Calculated properties

Compound, System, Method, Remark, Result
free-standing (101) slab of polar orthorhombic (Pca21) Hf0.5Zr0.5O2 with 8 cation layers, "polar axis c, Hf and Zr in alternate planes, at -3% biaxial strain, bare, faces named by its polarization as cut", r2SCAN+rVV10, "not checked against measurements; the film left that phase as it relaxed, and what it became depends on the search", average bond length in cation layer 7 from the positive polar surface 2.095 angstrom; average bond length in cation layer 8 from the positive polar surface 2.055 angstrom
free-standing (011) slab of polar orthorhombic (Pca21) ZrO2 with 12 cation layers, "polar axis c, with 1 × (F⁻ added on the positive face and O replaced by F on the negative face) per 38 Å² cell", r2SCAN+rVV10, not checked against measurements, average bond length in cation layer 7 from the positive polar surface 2.148 angstrom; average bond length in cation layer 8 from the positive polar surface 2.148 angstrom; average bond length in cation layer 9 from the positive polar surface 2.147 angstrom; average bond length in cation layer 10 from the positive polar surface 2.145 angstrom; average bond length in cation layer 11 from the positive polar surface 2.150 angstrom; average bond length in cation layer 12 from the positive polar surface 2.088 angstrom
free-standing (101) slab of polar orthorhombic (Pca21) HfO2 with 8 cation layers, "polar axis c, with 3 HF taken up on each face per 36 Å² cell", r2SCAN+rVV10, not checked against measurements; it may have no barrier to the lower form; only metastable, average bond length in cation layer 7 from the positive polar surface 2.119 angstrom; average bond length in cation layer 8 from the positive polar surface 2.097 angstrom